{"formula": "moganite (silicon(IV) oxide)", "xc": "r2SCAN", "bulk modulus B [GPa]": 26, "observed": "SiO2 (amorphous, fused silica): bulk modulus = 36.6 GPa"}